Zr5Ag4 (space group I4/mmm) / r2SCAN / density: 8.06 g/cm³ / energy above competing phases: 24 meV/atom / cohesive energy: 4.53 eV/atom / states at Fermi level: 0.72 per eV per atom
Nb2CN (space group P4/mmm, #123) / r2SCAN / width of the hyperbolic range of photon energy: 0.00 eV / chroma C*: 25 / lightness L*: 89 / redness a*: -1 / yellowness b*: 25 / least plasma energy over polarisations: 8.47 eV
RbGeTaS5 (space group P-1, #2) / HSE06 / calculated band gap: 1.65 eV [observed: band gap 1.92 eV (triclinic)]
ordered KNa0.5Li0.5SO4 (space group P3, #143) / r2SCAN / volume: 12.9 Å³ per atom